Calculated properties

triclinic C<sub>9</sub>H<sub>12</sub>Cl<sub>2</sub>N<sub>4</sub> in P-1
functional: DFT-HSE06
calculated band gap E<sub>g</sub>: 4.66 eV

orthorhombic IrPd<sub>2</sub>Zn<sub>8</sub> in Immm
functional: DFT-r2SCAN
density of states at the Fermi energy including spin-orbit interaction: 0.29 per eV per atom

monoclinic Ag<sub>8</sub>InGa<sub>4</sub> in C2/m
functional: DFT-r2SCAN
Im ε<sub>inter</sub> at ħω = 3 eV: 7.8
Im ε<sub>inter</sub> at ħω = 5 eV: 3.7

orthorhombic ZrCrAl in Amm2
functional: DFT-r2SCAN
magnetic moment per atom: 0.34 μ_B/atom